First-principles data

hydroxylated monoclinic ZrO2(-111), with 4.5 bridging OH per nm², carrying the product of O-H* + RuO4 → O-RuO3(OH)*, reaction RuO3(OH)* + H2 → RuHO3* + H2O, 1.33 nm² supercell by r2SCAN+rVV10 (remark: not checked against measurements) → activation barrier (from the adsorbed state) 1.19 eV, transition-state energy (relative to the separated reactants) 1.09 eV, reaction energy (from the separated reactants to the adsorbed products) 0.17 eV, reaction energy (from the separated reactants to the separated products) 1.10 eV, reaction energy (from the separated reactants to the separated products, with the surface annealed) 0.38 eV, desorption energy of the gaseous product 0.93 eV
free pair of neutral lead and bismuth atoms, vs. Ecm, classical scattering on the repulsive part of V(r), lowest state found by scalar-relativistic CCSD(T) (remark: not checked against measurements) → momentum-transfer cross section (at 100 eV) 6.45 Å², momentum-transfer cross section (at 300 eV) 4.34 Å²
reaction Al(N(CH3)2)2(acac)* → Al(N(CH3)2)2* + acac* on Al-terminated θ-CuAl2(001), acac: acetylacetonate by harmonic transition-state theory on optB88-vdW//rev-vdW-DF2 (remark: the same calculation in rev-vdW-DF2 missed its lab check on barriers; the surface itself rearranges; DFT didn't follow the whole path) → log10 of the forward rate constant in s⁻¹ (200 °C) -0.2, log10 of the forward rate constant in s⁻¹ (300 °C) 2.0, log10 of the forward rate constant in s⁻¹ (400 °C) 3.6, log10 of the backward rate constant in s⁻¹ (300 °C, per site at unit coverages) 1.7, log10 of the reaction probability per collision from the gas (300 °C) 0.0
amorphous In2O3 (a-In2O3), O atom (neighbours In at 2.03 Å (which has 5 O), In at 2.21 Å (5 O), In at 2.29 Å (6 O), In at 2.29 Å (6 O); 2.66 Å from the defect) at an O vacancy holding one H (charge +1; as H on metal; the missing O was bonded to 4 In; nearest metals In at 1.9 Å, In at 2.2 Å, In at 2.3 Å, In at 2.5 Å and In at 3.7 Å) by LAK on r2SCAN geometries (remark: such values missed their lab check; a learned potential made the glass) → quadrupole coupling C_Q of ¹⁷O 2.85 MHz, field-gradient asymmetry η 0.49
initially bare NiSi(010), in the setting Pnma, whose b is the shortest axis, after adsorbing 7.1 Br per nm², removal of one surface atom as Ni(g), 1.13 nm² cell by rev-vdW-DF2//r2SCAN+rVV10 (remark: not checked against measurements; a rebuilt layer, which a real surface needn't reach; an upper bound; the starting surface has a lower form) → removal energy (at the easiest site found, with any ligands taken from the surface) 5.64 eV
otherwise Cl-covered Si(001) with a (2×1) reconstruction, reaction B2H6(g) → BH3* + BH3(g) (dissociative adsorption) at the two atoms of one dimer (bare Si and bare Si), 2.36 nm² surface cell by r2SCAN+rVV10 → length of the new B-Si bond in the product 2.26 Å
Σ11 (113)[1-10] symmetric tilt grain boundary in CsCl-type RhAl by r2SCAN + Landauer transport (remark: this method missed its lab check on pure metals' clean boundaries; may not be converged) → specific resistance 2.25 fΩ m², mean electron reflection probability 49.7 %, Landauer conductance per area 0.2212 ×10¹⁵ S/m²
elementary step Si3H8* + Cl* → SiH3SiH2SiH2* + HCl* on hexagonal MoSi2(10-11) with Si termination by optB88-vdW//rev-vdW-DF2 (remark: not checked against measurements; a bond is so stretched that an adsorbate may be little more than its pieces) → reaction energy (each species adsorbed separately) 0.54 eV
one Ne atom on free-standing pristine monolayer 1H-MoS2, in its well within the opening by HSE06-D3(BJ) on r2SCAN+rVV10 geometries → computed gap between the filled and empty levels at Γ (in a periodic sheet of 81 atoms) 1.34 eV
alpha-quartz SiO2 (space group P3221, #154), complex formed by interstitial copper and a carbon-for-silicon substitution, charge 0, spin 1/2, about C2 symmetry, nucleus: Si with 4 O at 1.59 to 1.67 Å, 3.76 Å from the atom with the most spin, mean of 2 alike by DD-PBE0 on HSE06 geometries → net spin on the atom (in its Voronoi cell) 0.001 electrons
LiRhIn2 (space group Fm-3m), (110) top surface, current along [1-10], single crystal with fully diffuse surfaces by r2SCAN + a Boltzmann size-effect model (remark: not checked against measurements; its bulk resistivity comes from a calculation that missed its lab check) → square-wire resistivity at 295 K (5 nm wide) 28.2 μΩ cm, square-wire resistivity at 295 K (10 nm wide) 18.0 μΩ cm, square-wire resistivity at 295 K (20 nm wide) 13.0 μΩ cm
bare W(110), tricarbonyl(trimethylenemethane)ruthenium adsorbed, 1.13 nm² cell by transition-state theory on optB88-vdW//r2SCAN+rVV10 (remark: not checked against measurements; the adsorbed molecule has a nearly broken bond) → Arrhenius activation energy of molecular desorption (250 °C) 5.09 eV, log10 of the rate constant of molecular desorption in s⁻¹ (150 °C) -39.9, log10 of the rate constant of molecular desorption in s⁻¹ (250 °C) -28.3, log10 of the rate constant of molecular desorption in s⁻¹ (350 °C) -20.4, log10 of the rate constant of molecular desorption in s⁻¹ (450 °C) -14.8
free pair of neutral potassium and molybdenum atoms, lowest state found, impact parameter b = 0, vs. Ecm by scalar-relativistic LDA (remark: not checked against measurements) → distance of closest approach (at 1 eV) 2.121 Å, distance of closest approach (at 3 eV) 1.880 Å, distance of closest approach (at 10 eV) 1.593 Å, distance of closest approach (at 30 eV) 1.334 Å, distance of closest approach (at 100 eV) 1.043 Å, distance of closest approach (at 300 eV) 0.806 Å
V_W–Vac_S defect complex in free-standing monolayer 2H-WS2 by HSE06 hybrid DFT (remark: such sites, shapes and spins missed their lab check) → net spin moment (charge +1) 2 μB, distance from the V atom to its nearest neighbour, S (charge +1) 2.29 Å, Bader charge of the V atom (charge +1) 1.38 e, net spin moment (charge 0) 1 μB, distance from the V atom to its nearest neighbour, S (charge 0) 2.29 Å, Bader charge of the V atom (charge 0) 1.39 e
amorphous indium-zinc oxide (1:1 In:Zn), O atom (bonded to 1 In and 3 Zn; 3.82 Å from the defect) at interstitial H (charge +1; as a hydroxyl; nearest metals Zn at 2.2 Å, Zn at 2.4 Å, Zn at 2.5 Å, In at 2.6 Å and In at 2.7 Å) by LAK on r2SCAN geometries (remark: such values missed their lab check; a learned potential made the glass; includes a lasting rearrangement of the glass) → quadrupole coupling C_Q of ¹⁷O 2.83 MHz
gas-phase reaction ScCp2(OtBu) → ScCp2 + OtBu by a collision-limit estimate on ωB97M-V//PBE0-D3(BJ) (remark: not checked against measurements; unsure, as CCSD(T) disagrees) → log10 of an upper bound on the high-pressure rate constant in s⁻¹ (200 °C) -28.6, log10 of an upper bound on the high-pressure rate constant in s⁻¹ (300 °C) -20.1, log10 of an upper bound on the high-pressure rate constant in s⁻¹ (400 °C) -14.2
hafnon (HfSiO4), complex formed by an oxygen vacancy defect and a fluorine-for-oxygen substitution, Cs-symmetric defect, net charge -2 by r2SCAN meta-GGA → bond length F-Hf (the shortest at the defect) 2.071 Å, net spin moment 1 μB
BCl3(ads) on bare β-phase Mo2N(001), 0.69 intact molecules per nm² by r2SCAN+rVV10 (remark: this method missed its lab check; the surface is metastable, as it has a lower form; at best metastable, as a reacted form is lower in r2SCAN+rVV10) → adsorption energy (negative if bound) -2.59 eV
a-SiOCN (11 at.% H, Si40O40N18C10H14 supercell), one triplet O2 molecule, at one cell's bottleneck, in a ring of 11 Si, 1 C, 3 N and 7 O atoms, centred 2.2 Å from the nearest atom of the undisturbed glass, closest contact O to H 2.36 Å by PBE0-D3(BJ) on r2SCAN+rVV10 geometries (remark: not checked against measurements; the glass is a bond-switching model; the search can miss sites where the gas takes an electron or reacts) → barrier to permeation (highest point of the easiest path through the glass, relative to the free gas) 0.11 eV, barrier to diffusion (highest point of the easiest path through the glass, relative to the lowest site) 0.34 eV
gaseous InMeF(dmp), name: (3-dimethylaminopropyl)fluoro(methyl)indium by binary-encounter-Bethe (BEB) theory on Hartree-Fock orbitals with an ωB97M-V threshold (remark: not checked against measurements) → total electron-impact ionization cross section at 70 eV 22.0 Å², total electron-impact ionization cross section at 100 eV 21.9 Å², total electron-impact ionization cross section at 200 eV 18.1 Å², total electron-impact ionization cross section at 500 eV 11.0 Å², total electron-impact ionization cross section at 1000 eV 6.76 Å²
In-Ga-Zn oxide (amorphous, 3:1:2 metal atomic ratio), O atom (bonded to 2 In, 1 Ga and 1 Zn; 3.84 Å from the defect) at an O vacancy (charge +2; the missing O was bonded to 3 In and 1 Ga; nearest metals Ga at 2.2 Å, In at 2.3 Å, In at 2.4 Å, In at 2.5 Å and Zn at 3.2 Å) by r2SCAN meta-GGA (remark: not checked against measurements; a learned potential made the glass; without the cell's charged background, about 0.2 eV higher per unit of positive charge; with the core hole its sign may differ) → initial-state O 1s binding-energy shift (relative to its element's mean in the defect-free film) 0.34 eV, initial-state O 1s binding-energy shift (relative to the same atom without the defect) 0.56 eV
amorphous indium-zinc oxide (1:5 In:Zn), O atom (bonded to 2 In and 2 Zn; 2.61 Å from the defect) at an O vacancy (charge 0; the missing O was bonded to 3 In and 2 Zn; nearest metals In at 1.5 Å, Zn at 2.2 Å, Zn at 2.3 Å, In at 2.6 Å and In at 2.6 Å) by LAK on r2SCAN geometries (remark: such values missed their lab check; a learned potential made the glass; the sign means little, as η is near 1) → quadrupole coupling C_Q of ¹⁷O -2.64 MHz
amorphous InGaZnO4 of low density (5.53 g/cm³), O atom (bonded to 3 In; 3.17 Å from the defect) at an O vacancy holding one H (charge -1; as H on metal; the missing O was bonded to 2 In and 1 Zn; nearest metals Zn at 1.7 Å, In at 1.7 Å, In at 2.3 Å, Zn at 3.2 Å and In at 3.3 Å) by LAK on r2SCAN geometries (remark: such values missed their lab check; a learned potential made the glass; metals trap two of the electrons, and in HSE06 such forms are almost never as stable as charge +1) → quadrupole coupling C_Q of ¹⁷O 3.64 MHz
monoclinic (P21/c) ZrO2 with Ca on 6.25% of the cation sites and W on 6.25% of the cation sites, stress-free, one quasi-random Zr28Ca2W2O64 cell by r2SCAN meta-GGA (remark: not checked against measurements) → mean optical permittivity 4.91